First-principles data

- Si(100)-(2×1):H surface (one H per dimer atom) after substitution of Cl for H at 3.4 sites/nm², recoil ejection of Cl from the surface, topmost Cl, bonded to 1 surface Si atom, initial velocity along the outward normal, 1.18 nm² supercell, T = 0 K: r²SCAN (remark: Bader's method divides the host's own bonds unreliably) mean Bader charge of the Si bonded to it (before the kick) 0.63 e